We ran rev-vdW-DF2//r2SCAN+rVV10 on the reaction O-H* + ZnEt2 → O-ZnEt* + C2H6 (first ligand exchange) on α-cristobalite SiO2 (101) bearing 2.4 Me3SiO groups/nm² and 2.4 OH/nm² (1.63 nm² cell) (remark: not checked against measurements) and found that its binding energy of the reactant to the surface (negative if bound) is -0.61 eV, its reaction energy from separated reactants to separated products is -1.27 eV, its ΔE_rxn from separated reactants to products still adsorbed on the surface is -1.48 eV and its energy of desorption of the volatile reaction product is 0.21 eV.